clean Si(001)-(2×1) with rebonded SB steps, reaction Si2H6(g) → Si2H5* + H* (dissociative adsorption) at the two atoms of the upper terrace's last dimer (bare Si and bare Si), 4.73 nm² surface cell by r2SCAN+rVV10 (remark: the steps were kept buckled, though a level form with spins is lower in some methods) → length of the new Si-Si bond in the product 2.34 Å, length of the new H-Si bond in the product 1.49 Å